Compound, Space group, Case, Method, Result
SbOF3, P-1, interstitial H, r2SCAN+rVV10 with HSE06 band edges, zero phonon line (hole capture at charge -1) 3.43 eV; relaxation energy (hole capture at charge -1) 1.47 eV; mean phonon energy (hole capture at charge -1) 44 meV; classical barrier to nonradiative capture (hole capture at charge -1) 0.65 eV; emission peak if radiative (hole capture at charge -1) 1.96 eV; emission width at 300 K (hole capture at charge -1) 0.72 eV
BaCaSiS4, P21/m, "(001) surface, ending in Ba over S, from the bulk band edges", r2SCAN+rVV10, electron affinity 0.67 eV